With r2SCAN+rVV10, we obtain for a surface Ru atom (bonded to 9 Ru, and to C of the adsorbate; level with the adsorbate-free surface's top heavy atom; one of 2 alike) beside intact adsorbed C2H2 on clean Ru(0001) surface (θ = 0.99 nm⁻²) a d_min(Ru–Ru) of 2.60 Å, a longest Ru–Ru bond length of 2.74 Å and a length of the Ru-C bond to the adsorbed species of 2.17 Å.